Task: estimate the LAK on r2SCAN geometries result for an O atom (bonded to 2 In and 1 Ga; 3.03 Å from the defect) at interstitial H (charge -1; as H on metal; nearest metals In at 1.7 Å, Ga at 2.4 Å, In at 2.6 Å, In at 3.1 Å and In at 3.2 Å) in amorphous InGaZnO4 (remark: such values missed their lab check; a learned potential made the glass; usually not the lowest form at this charge).
Answer: ¹⁷O quadrupole coupling constant (C_Q) 3.02 MHz

Q: What does DFT (PBEsol) give for hexagonal SnNb3S6 (space group P63/mcm, #193) (r2SCAN structure)?
A: The Sharvin conductance per unit area through the (0001) plane is 0.0525 ×10¹⁵ S/m², the Sharvin conductance per unit area through the (10-10) plane is 0.252 ×10¹⁵ S/m², the Sharvin conductance per unit area through the (11-20) plane is 0.253 ×10¹⁵ S/m² and the Sharvin conductance per unit area through the (10-11) plane is 0.239 ×10¹⁵ S/m².